Simulation summary

When the reactant complex of the gas-phase protolysis Ir(acac)(cod) + CH3CH(CH3)OH → Ir(CH3CH(CH3)O)(cod) + Hacac (singlet; Hacac: acetylacetone (enol), acac: acetylacetonate, cod: 1,5-cyclooctadiene) is calculated with ωB97X-D3(BJ), the hydrogen–oxygen distance for the bond that the reaction forms is 2.01 Å and the H–O Mayer BO (bond made in the reaction) is 0.03.
We ran ωB97X-D3(BJ) on the product-complex minimum on the gas-phase potential energy surface for the protolysis Hf(CH₃O)₃F + HF → Hf(CH₃O)₂F₂ + CH₃OH (2S+1 = 1) and found that its hydrogen–oxygen distance for the bond that the reaction forms is 0.97 Å and its H–O Mayer BO (bond made in the reaction) is 0.94.